Computed values

crystal & symmetry & case & theory & remark & mean electron effective mass [m_e] \\
\hline
TiCl2 & Fmm2 & +0.5% biaxial strain in the (010) plane & HSE06+D3 & doubtful & 1.03 \\
InSiTe$_3$ & - & freestanding sheet & GLLB-SC & - & 0.35 \\
PbGe2Cl6 & C2/m & - & LMBJ & - & 0.68 \\
IrAlCl$_6$ & C2/m & - & rev-vdW-DF2 & doubtful & 4.16 \\